1. surface Si vacancy on Ir/Si-terminated IrSi(010) (MnP structure), non-reconstructed surface: r2SCAN (remark: not checked against measurements; the perfect crystal would probably distort at 0 K; this ideal face wouldn't be stable in equilibrium; the crystal distorts easily, so it may depend on the cell; may not be converged with the cell's size) effective formation energy E_f,eff at T = 300 °C, referenced to the stoichiometric bulk 0.52 eV
2. Co interstitial impurity inside a free-standing octahedral (1T) PtSe₂ monolayer: HSE06 (remark: depends on the cell's size; not checked against measurements) binding energy of the free neutral atom to the sheet (positive if bound) 2.15 eV
3. OH⁻ formation from SeO₂(OH)₂ by gas-phase DEA with loss of neutral SeO₂(OH): CCSD(T)//ωB97X-D3(BJ) (remark: not checked against measurements) thermodynamic energy threshold E_thr at 0 K 1.16 eV
4. gaseous Ru(OMe), name: methoxoruthenium: PBE0-D3(BJ)//ωB97X-D3(BJ) (remark: not checked against measurements; a ground state's spin is unsure) adiabatic EA 0.88 eV, vertical electron detachment energy of the anion 1.01 eV